DFT results

## α-molybdenum ditelluride, -2% (0001) biaxial strain
r2SCAN+rVV10 results
total energy per atom referenced to zero strain: 10.65 meV/atom
average of the two in-plane principal stresses (tension taken as positive): -3.300 GPa

## Ga2CS (I-42d)
DFT-r2SCAN results
volumetric mass density: 4.830 g/cm^3
mean nearest-neighbour (NN) spacing: 2.086 Å
unit-cell edge length a: 5.072 Å
c-axis length: 9.810 Å
mean distance d_avg of the 2 nearest atoms from the Ga site: 1.977 Å

## F1 H3 Lu4 O4 (Pm, no. 6)
DFT-PBEsol results
mean atomic volume: 11.7 Å³ per atom

## Al1 Ga1 N3 Sc1 (P-3m1, no. 164)
DFT-PBEsol results
remark: without LO-TO splitting
highest-frequency Γ mode without LO–TO splitting: 742 cm^-1